{"formula": "rhombohedral ordered Ga0.8Al0.2As", "sg": "R3m", "case": "neutral vacant Ga site (Va_{Ga}) (site 3 of 4), 30-atom cell, μ_i = μ_i(pure element)", "xc": "vdW-DF2", "remark": "doubtful: it includes the strain energy of another functional's geometry", "defect formation energy [eV]": 1.99}